Q: What does r2SCAN+U give for CoP2O6 [C2/c]?
A: The electron m* (∥ c) is 34 m0.

Q: What does r²SCAN give for LiTlZrF6 [P-31c]?
A: The in-plane (ab) electron effective mass is 1.7 m0 and the electron m* (∥ c) is 2.4 m0.

Task: estimate the r²SCAN result for Hg9(AsO4)4 [R3c].
Answer: in-plane (ab) electron effective mass 1.8 m0 and electron m* (∥ c) 0.66 m0

Task: estimate the r2SCAN+rVV10 result for CaBaPI [R3m].
Answer: in-plane (ab) electron effective mass 0.48 m0 and electron m* (∥ c) 0.51 m0